{"compound": "MnIr2Al4", "space_group": "Immm", "method": "r²SCAN", "energy of formation [eV per atom]": -0.71}
{"compound": "YCd2AsSe2", "space_group": "P-3m1", "method": "r2SCAN+rVV10", "energy of formation [eV per atom]": -1.07}
{"compound": "tetragonal Nb₃Si", "method": "r²SCAN", "energy of formation [eV per atom]": -0.48}
{"compound": "Ag₄Bi₂O₅", "space_group": "Pnna", "method": "r²SCAN", "energy of formation [eV per atom]": -0.67}
{"compound": "HgTe₂Ti", "space_group": "P6₃/mmc", "method": "r²SCAN", "energy of formation [eV per atom]": -0.60}
{"compound": "Ir₂W", "space_group": "Pbcm", "method": "r²SCAN", "energy of formation [eV per atom]": -0.28}
{"compound": "Cu₃K₄NiS₅", "space_group": "Pm", "method": "r²SCAN", "energy of formation [eV per atom]": -0.83}
{"compound": "MgO₁₀Si₄Sr", "space_group": "P4/ncc", "method": "r²SCAN", "energy of formation [eV per atom]": -3.08}
{"compound": "Co₂Ni", "space_group": "P3̄m1", "method": "r²SCAN", "energy of formation [eV per atom]": 0.01}
{"compound": "Hf2Co21B6", "space_group": "Fm-3m", "method": "r²SCAN", "energy of formation [eV per atom]": -0.22}
{"compound": "CdTe₄TiTl₂", "space_group": "I4̄2m", "method": "r2SCAN+rVV10", "energy of formation [eV per atom]": -0.54}
{"compound": "Al₂LiTa", "space_group": "P4/mmm", "method": "PBEsol", "energy of formation [eV per atom]": -0.17}
{"compound": "B₂O₆S", "space_group": "P2₁/c", "method": "r2SCAN+rVV10", "energy of formation [eV per atom]": -1.99}
{"compound": "CsN₂Nb", "space_group": "I4̄2d", "method": "HSE06", "energy of formation [eV per atom]": -0.85}
{"compound": "O₄PbTh", "space_group": "P2/c", "method": "HSE06+D3", "energy of formation [eV per atom]": -2.40}
{"compound": "RbSnBi", "space_group": "P63mc", "method": "r2SCAN+rVV10", "energy of formation [eV per atom]": -0.35}
{"compound": "BeZn15", "space_group": "P-6m2", "method": "r2SCAN+rVV10", "energy of formation [eV per atom]": 0.03}
{"compound": "AuTiW₂", "space_group": "P4₂/mmc", "method": "r²SCAN", "energy of formation [eV per atom]": 0.12}
{"compound": "AgMg2ZnGaTe5", "space_group": "C2221", "method": "r2SCAN+rVV10", "energy of formation [eV per atom]": -0.62}
{"compound": "AlBa₂BiO₆", "space_group": "Fm3̄m", "method": "r2SCAN+rVV10", "energy of formation [eV per atom]": -2.54}
{"compound": "Ca₂O₁₂Re₃", "space_group": "C2/c", "method": "r²SCAN", "energy of formation [eV per atom]": -2.20}
{"compound": "HgIn2S4", "space_group": "Fd-3m", "method": "r2SCAN+rVV10", "energy of formation [eV per atom]": -0.65}
{"compound": "Ti7N9", "space_group": "P4/mmm", "method": "r²SCAN", "energy of formation [eV per atom]": -1.65}
{"compound": "Ba₆O₁₈Te₂Ti₃", "space_group": "Imm2", "method": "r²SCAN", "energy of formation [eV per atom]": -2.78}
{"compound": "O₃Zr₄", "space_group": "R3̄m", "method": "r²SCAN", "energy of formation [eV per atom]": -2.29}
{"compound": "N₄Sn₃Ta₉", "space_group": "P6₃/mcm", "method": "PBEsol", "energy of formation [eV per atom]": -0.71}
{"compound": "Ge₆Ir₇Mn₄", "space_group": "Im3̄m", "method": "r²SCAN", "energy of formation [eV per atom]": -0.37}
{"compound": "K₃MoO₅", "space_group": "I4/mcm", "method": "r2SCAN+U", "energy of formation [eV per atom]": -1.90}
{"compound": "Be₆O₇Zn", "space_group": "R3", "method": "HSE06", "energy of formation [eV per atom]": -2.62}
{"compound": "Mn3Ni5", "space_group": "Cmmm", "method": "r²SCAN", "energy of formation [eV per atom]": -0.22}
{"compound": "B₅Hf₂Na", "space_group": "R3̄m", "method": "r²SCAN", "energy of formation [eV per atom]": -0.76}
{"compound": "Cd₈OTe₃₁Zn₂₄", "space_group": "R3m", "method": "r²SCAN", "energy of formation [eV per atom]": -0.56}